Computed values

Q: What does r2SCAN meta-GGA give for a disordered solid solution of CoNiMnSn (Fm-3m)?
A: The mean abs. μ_spin in Co spheres is 1.44 Bohr magnetons, the mean abs. μ_spin in Ni spheres is 0.47 Bohr magnetons and the mean abs. μ_spin in Mn spheres is 3.69 Bohr magnetons.